First-principles data

interstitial indium near the interface between amorphous Al2O3 and the underlying amorphous InGaZn4O7, 4.7 Å into the amorphous InGaZn4O7 from interface 2, bonded to 5 O at charge +3, Fermi level at the VBM of amorphous InGaZn4O7, against tetragonal In by HSE06 (remark: one site in one model; includes a wider rearrangement of the stack; the defect moves or rebonds away from this site; a hybrid's energy for a metal is a doubtful reference; not checked against measurements) -> E_form(q = +3) -5.76 eV
CH3CH2C adsorbed on Ir(100) by optB88-vdW//rev-vdW-DF2 (remark: the same calculation in rev-vdW-DF2 missed its lab check) -> ΔE_f [CH4(g)/H2(g) reference] 1.20 eV
oxygen vacancy (V_O) in amorphous indium tin zinc oxide with In:Sn:Zn = 1:1:1, mean over sites, Fermi level at the conduction band minimum, against ½O2 by HSE06 (remark: a learned potential made the glass; not checked against measurements) -> E_form, charge state +2 2.43 eV
interstitial oxygen near the interface between amorphous HfO2 and the underlying amorphous InGa3Zn2O8, 1.0 Å into the amorphous InGa3Zn2O8 from interface 2, bonded to 1 Hf + 1 In + 2 O at charge +2, bonded to 2 Hf + 1 In at charge -2, Fermi level at the VBM of amorphous InGa3Zn2O8, against O2 molecules by HSE06 (remark: one site in one model; not checked against measurements) -> E_form(q = +1) -0.49 eV, E_form(q = 0) 0.55 eV
interstitial O near the interface of amorphous HfO2 on amorphous Al2O3, 3.2 Å into the amorphous HfO2 from interface 2, bonded to 1 Al + 1 Hf + 1 O at charge +2, bonded to 1 Al + 2 Hf at charge -2, Fermi level at the VBM of amorphous HfO2, against O2 molecules by HSE06 (remark: one site in one model; includes a wider rearrangement of the stack; not converged with the cell's size; its depth differs with its charge; not checked against measurements) -> E_form(q = +2) -1.05 eV
interstitial hydrogen near the interfaces of a HfO2/SiO2 bilayer dielectric on Si(001), 2.8 Å into the amorphous SiO2 from interface 3, the second interface of SiO2 with HfO2, bonded to 1 O at charge +1, bonded to 1 Si at charge -1, Fermi level at the VBM of Si, against H2 molecules by HSE06 (remark: one site in one model; not checked against measurements) -> E_form(q = +1) -0.10 eV
AlCpCl adsorbed on Al-terminated D023-ZrAl3(110) by rev-vdW-DF2 (remark: this method missed its lab check) -> formation energy relative to Al(s), CH4(g), HCl(g) and H2(g) 3.13 eV
interstitial oxygen near the interface between amorphous HfO2 and the underlying amorphous InGaZnO4, 6.1 Å into the amorphous InGaZnO4 from interface 1, bonded to 1 In + 1 O + 1 Zn at charge 0, bonded to 3 Ga + 1 In at charge -2, Fermi level at the VBM of amorphous InGaZnO4, against O2 molecules by r2SCAN (remark: one site in one model; not checked against measurements) -> E_form(q = 0) 1.09 eV, E_form(q = -1) 2.61 eV, E_form(q = -2) 2.87 eV
oxygen interstitial (O_i) in low-density amorphous InGaZnO4, density 5.53 g/cc, at a site where it rests at charge 0 as a peroxide ion, with O bonded to Zn at 1.96 Å, In at 2.13 Å, and O bonded to In at 2.18 Å, In at 2.24 Å, In at 2.33 Å, Fermi level at the conduction band minimum, against ½O2 by HSE06 (remark: a learned potential made the glass; not checked against measurements, and a related check on crystals missed; a single hole may be bound too weakly; one site in one model; includes a lasting rearrangement of the glass) -> E_form, charge state -1 0.06 eV
SiF2CH3 adsorbed on Co/Si-terminated CoSi2(110) by RPBE//rev-vdW-DF2 (remark: the same calculation in rev-vdW-DF2 missed its lab check) -> ΔE_form (ref. CH4(g), SiH4(g), HF(g), H2(g)) -2.20 eV
V_O in amorphous In-W-O (In:W = 14:1 at. ratio), mean over sites, Fermi level at the conduction band minimum, against ½O2 by HSE06 (relaxed in HSE06) (remark: a learned potential made the glass; not checked against measurements; single trapped electrons weren't searched, and may be lower in hybrids) -> E_form, charge state +2 2.11 eV
Cp adsorbed on Si-terminated NiSi2(111) precovered with 5.2 CH3 per nm², 1.15 nm² cell by RPBE//rev-vdW-DF2 (remark: the same calculation in rev-vdW-DF2 missed its lab check on clean surfaces) -> ΔE_f [CH4(g)/H2(g) reference] 7.40 eV, change in adsorption energy relative to the clean surface (positive = weaker binding) 0.88 eV